DFT results

Task: estimate the HSE06+D3 result for HfCl2 (R3m).
Answer: unit cell dimension a 3.306 Å, unit-cell parameter c 19.89 Å, crystallographic density Dx 6.601 g/cc, mean nearest-neighbour (NN) spacing 2.559 Å and average distance from Hf to its 6 nearest neighbors 2.559 Å

Task: estimate the hybrid DFT (HSE06) result for InAlP2 (No. 122).
Answer: unit cell dimension a 5.686 Å, unit-cell parameter c 11.32 Å, crystallographic density Dx 3.697 g/cc, mean nearest-neighbour (NN) spacing 2.418 Å, shortest center-to-vertex distance in the In coordination polyhedron 2.549 Å and largest In–ligand distance in the first coordination shell 2.549 Å